Computed values

At the r²SCAN with spin–orbit coupling level, Hf4Al3 [No. 191] (structure optimized with r2SCAN) shows a product of bulk resistivity and electron mean free path for current along a, with constant mean free path of 37.1 ×10⁻¹⁶ Ω m², a c-axis ρ₀λ figure of merit in the constant-mean-free-path approximation of 12.6 ×10⁻¹⁶ Ω m² and a ρ×λ figure of merit (constant mean free path, from the isotropic average of the conductivity tensor) of 22.5 ×10⁻¹⁶ Ω m².